First-principles data

At the r²SCAN+U+rVV10 level, Al$_{2}$TiCl$_{8}$ (space group P2$_{1}$/c) shows a rate of change of the band gap with pressure of -52.9 meV/GPa, a theoretical dE_g/d ln V of 0.57 eV, a theoretical direct band gap deformation potential ∂E$_{g}$,dir/∂ln V of 0.58 eV, a logarithmic derivative of the magnetic moment with respect to volume of 0.00 and a bulk modulus of 10.9 GPa.

According to r2SCAN, Ti$_{5}$TaRh$_{6}$ (space group Immm) has a Drude plasma energy ħΩ_p of 3.33 eV, an rms band velocity at the Fermi level of 3.51 ×10⁵ m/s, a ρ·λ of 19.0 ×10⁻¹⁶ Ω m², a plasma frequency along the direction where it is lowest of 3.06 eV, a maximum Drude plasma frequency of 3.47 eV and a ρλ along the most favorable axis of 14.5 ×10⁻¹⁶ Ω m².

At the r²SCAN+rVV10 level, C$_{11}$H$_{16}$Cl$_{3}$N$_{5}$Pd (space group P$\bar{1}$) shows an electron mass parallel to the a-axis of 1.0 mₑ and an electron effective mass at 22° from [01$\bar{1}$] of 20 mₑ.

At the HSE06 level, Mg$_{2}$Nb$_{2}$O$_{7}$ (space group P$\bar{1}$) shows a theoretical direct gap E$_{g}$^dir of 5.02 eV and a theoretical band gap in the presence of spin-orbit coupling of 4.99 eV.